NbMg2N3 (space group P-3m1, No. 164) by r2SCAN → magnetic moment per atom 0.0 μB per atom
Ga2PtCaO5 (space group Pmmm, No. 47) by r2SCAN → magnetic moment per atom 0.0 μB per atom